DFT results

## simple cubic antimony
DFT (LDA) results
average DOS within approximately ±0.2 eV of the Fermi level: 0.510 states/eV per atom
Fermi velocity averaged over the Fermi surface: 15.56 10⁵ m/s

## PtGeO₂ [R3̄m, rhombohedral]
DFT-PBEsol results
average DOS within approximately ±0.2 eV of the Fermi level: 0.422 states/eV per atom
Fermi velocity averaged over the Fermi surface: 4.353 10⁵ m/s
direction-averaged ω_p: 4.545 eV
intraband plasma energy for polarisation parallel to the basal plane: 4.991 eV
c-axis unscreened plasma energy: 3.488 eV
direction-averaged resistivity scaling figure of merit (ρ_0λ): 12.65 10⁻¹⁶ Ω m²

## Mn₄P [Pm3̄m, cubic]
DFT-PBEsol results
remark: not the ground state
average DOS within approximately ±0.2 eV of the Fermi level: 0.934 states/eV per atom
degree of spin polarisation around E_F: -2.40 %
maximum site-projected spin moment: 3.910 Bohr magnetons

## IrNi2Si6 [Immm], on the lattice of CoNi2Si6
DFT-PBE results
average DOS within approximately ±0.2 eV of the Fermi level: 0.145 states/eV per atom